Simulation summary

Task: estimate the DFT-r2SCAN result for Ga3Ge2La3 (Cmcm, no. 63).
Answer: CIELAB lightness 74, CIE 1976 a* coordinate 2, b* coordinate in CIELAB colour space -3 and colour coordinate C* (CIELAB) 3

Q: What does DFT-r2SCAN give for CaIr (P6_3/mmc, no. 194)?
A: The CIELAB lightness is 70, the CIE 1976 a* coordinate is -2, the b* coordinate in CIELAB colour space is -4 and the colour coordinate C* (CIELAB) is 4.

Q: What does DFT-r2SCAN give for S2Sc6Se3Sn (C2/m, no. 12)?
A: The CIELAB lightness is 69, the CIE 1976 a* coordinate is 0.00, the b* coordinate in CIELAB colour space is 10 and the colour coordinate C* (CIELAB) is 10.

Task: estimate the DFT-r2SCAN result for GeMnNb (P-62m, no. 189).
Answer: CIELAB lightness 76, CIE 1976 a* coordinate 2, b* coordinate in CIELAB colour space 2 and colour coordinate C* (CIELAB) 3

Task: estimate the DFT-r2SCAN result for La4Mg (I4/m).
Answer: CIELAB lightness 88, CIE 1976 a* coordinate -1, b* coordinate in CIELAB colour space 3 and colour coordinate C* (CIELAB) 3

Q: What does DFT-r2SCAN give for Ge4InLa2Pd3 (P-4m2, no. 115)?
A: The CIELAB lightness is 77, the CIE 1976 a* coordinate is -4, the b* coordinate in CIELAB colour space is 2 and the colour coordinate C* (CIELAB) is 4.

Task: estimate the DFT-r2SCAN result for Cu4Si6Zr3 (I4/mmm, no. 139).
Answer: CIELAB lightness 78, CIE 1976 a* coordinate 0.00, b* coordinate in CIELAB colour space 5 and colour coordinate C* (CIELAB) 5

Q: What does DFT-r2SCAN give for AgRu2Y3 (P4/mmm, no. 123)?
A: The CIELAB lightness is 75, the CIE 1976 a* coordinate is -1, the b* coordinate in CIELAB colour space is 5 and the colour coordinate C* (CIELAB) is 5.